DFT results

pristine Ta(110), C atom (bonded to H and 2 C, and to 2 Ta of the surface) of intact adsorbed hexafluoroacetylacetone (enol), coverage 0.81 per nm² by r2SCAN+rVV10 => bond length C-H 1.09 Å, bond length C-C 1.51 Å, shortest bond length C-Ta (to the surface) 2.37 Å, longest bond length C-Ta (to the surface) 2.41 Å, height above the adsorbate-free surface's top heavy atom 1.9 Å
Mo2C in Pbcn, V migration by the interstitial mechanism, axes a < c < b by PBEsol on r2SCAN geometries (remark: not checked against measurements) => migration barrier (along [001]) 1.03 eV, migration barrier (in all three dimensions) 1.68 eV, solution energy at the highest saddle (against bulk V) 5.04 eV
aqueous-phase [WO$_{3}$(C$_{2}$H$_{4}$NO$_{2}$)(C$_{2}$H$_{5}$NO$_{2}$)]−, octahedral, singlet, ligand bound by 1 amine N and 2 carboxyl O, protonated at amine N; ligand, in any protonation state: glycinate by ωB97M-V/SMD//B3LYP-D4 with 12 explicit outer waters => total intrinsic atomic orbital charge on the outer waters -0.36 e
SiH$_{3}$CH$_{3}$ adsorbed on silicon-terminated CoSi$_{2}$(111) with a precoverage of 3.4 ethylcyclopentadienyl per nm², 1.49 nm² cell by r2SCAN+rVV10//rev-vdW-DF2 (remark: the same calculation in rev-vdW-DF2 missed its lab check on clean surfaces; the layer has a lower arrangement that the search missed; the clean surface's cell may differ in width) => change in adsorption energy from the clean surface (positive if weaker) -0.04 eV
additional niobium atom in the amorphous TaC matrix, relaxed from the largest voids, mean over sites by PBEsol on r2SCAN geometries (remark: the same calculation in r2SCAN missed its lab check; a learned potential made the glass; the glass settled further at some sites; other atoms move most in some hops; single hops understate the barrier to diffusion) => barrier of the easiest single hop 2.26 eV
bare Ir(111), band of the symmetric Si-C stretch of CH3 bonded to Si (one mode per cell) at the reacting site after the step SiHMe3 → SiMe3* + H*, 1.0 nm² cell by rev-vdW-DF2 (remark: not checked against measurements; the product may have lower forms) => infrared intensity (per cell, field normal to the surface) 9.4 km/mol
SiO$_{2}$-on-silicon system with (111) substrate orientation, Si atom (bonded to 4 Si at 2.33 to 2.37 Å; 3.3 Å from the defect's centre; 7.0 Å into the Si from the interface) at interstitial H (charge +1; 9.0 Å into the Si from the interface) in a stack by HSE06 ΔSCF (remark: atoms' shifts narrowly missed their lab check; one small model of the interface; the frozen core made Si's shifts 12% too large in test molecules) => core-level Si 2p binding-energy shift (relative to the mean line inside the Si without the defect) 0.49 eV
GaP, H$_{i}$ center, net spin 1 μB at charge 0 and 0 μB at charge -1, in a metastable form at charge -1 by r2SCAN (remark: one charge is never the lowest (negative U); such energies were too low in their lab check) => vertical emission energy if radiative (electron capture at charge 0) 0.29 eV, vertical photoionization energy (electron release from charge -1) 0.76 eV, vertical emission energy if radiative (hole capture at charge -1) 1.09 eV, vertical photoionization energy (hole release from charge 0) 1.56 eV